Calculated properties

Q: What does DFT-r2SCAN give for a two-dimensional (2D) nanosheet of BiSbS3 (lattice fixed to that of BiSbSe3) (remark: doubtful)?
A: The ionization energy is 6.41 eV.

Task: estimate the HSE06@PBE result for a two-dimensional (2D) nanosheet of gallium(II) sulfide (GaS) (uniaxial strain of +0.8% parallel to the shortest primitive vector).
Answer: ionization energy 6.75 eV

Task: estimate the DFT-r2SCAN result for a two-dimensional (2D) nanosheet of platinum(IV) sulfide (PtS2).
Answer: ionization energy 6.66 eV

Task: estimate the PBE0@PBE result for a sheet of Sn3PbS2Se2 (+0.75% biaxial strain in its plane) (remark: doubtful).
Answer: ionization energy 5.14 eV